Computed values

- zinc blende AlN co-doped with 16.7% Zn and 16.7% Ge on the cation sites, stress-free, one quasi-random Al32Zn8Ge8N48 cell: HSE06 on r2SCAN+rVV10 geometries (remark: not checked against measurements) valence-band maximum relative to that of the wurtzite phase, aligned at the anions -0.38 eV, shift of the conduction band minimum from its wurtzite-phase value, referenced to the anions 0.03 eV
- Cr_Mo–H_ad complex in free-standing monolayer 2H-MoTe2: dielectric-dependent range-separated hybrid r2SCAN (remark: the defect holds the carrier little better than the perfect sheet does; the same atoms are lower as another defect; such values missed their lab check) transition level ε(-1/-2) measured from the VBM 1.84 eV, transition level ε(-1/-2) measured down from the CBM 0.06 eV, absolute (-1/-2) transition level (vacuum level = 0) -3.56 eV
- SiF4/Pt(111): optB88-vdW//rev-vdW-DF2 (remark: the same calculation in rev-vdW-DF2 missed its lab check) binding energy to the surface (negative if bound) -0.30 eV, formation energy relative to HF(g), SiH4(g) and H2(g) -5.66 eV
- migration of Ta atoms along the symmetric Σ7 [-111] tilt grain boundary on the (321) plane in fcc Rh: r2SCAN (remark: this method missed its lab check) ΔE_seg (reference: most stable solute site in bulk Rh, negative = segregation favored) -0.06 eV
- ClF3 on θ-TaN(0001) with a full NH layer in place of the next N layer, coverage 1.12 per nm², reacted: split into F2Cl (unbound) and HF (with H from the surface, unbound), 1 Cl-F bond opened: r2SCAN+rVV10 (remark: an idealized termination) total Bader charge of the atoms originally in the adsorbate -1.64 e, Φ(with adsorbate) − Φ(without adsorbate) 2.93 eV
- amorphous GaZnO_x (Ga/Zn = 5/1), O atom (bonded to 3 Ga; 2.69 Å from the defect) at an O vacancy holding two H (charge +2; as one H on metal and a hydroxyl; the missing O was bonded to 2 Ga and 1 Zn; nearest metals Ga at 1.8 Å, Ga at 2.1 Å, Zn at 2.5 Å, Ga at 2.9 Å and Ga at 3.1 Å): LAK on r2SCAN geometries (remark: such values missed their lab check; a learned potential made the glass) ¹⁷O quadrupole coupling C_Q (eQV_zz/h) 6.05 MHz
- adsorbed SiCl2OCH3 on ZrSi2(021) (axes c < a < b) with Si termination: RPBE//rev-vdW-DF2 (remark: the same calculation in rev-vdW-DF2 missed its lab check) formation energy relative to CH4(g), H2O(g), SiH4(g), HCl(g) and H2(g) -1.31 eV
- polar o-HfO2 with 6.25% of the cations replaced by Gd and 1.56% of the O sites left vacant as compensation, (001) film at +3% biaxial strain, one quasi-random Hf30Gd2O63 cell, uniform polarization reversal with oxygen crossing the cation planes, through Pbcm: LDA (remark: the same calculation in r2SCAN+rVV10 missed its lab check; real films switch at far lower fields) E_c,int from the path's maximum slope, forward direction 16.6 MV/cm, intrinsic coercive field from the maximum slope of the switching path, backward 15.9 MV/cm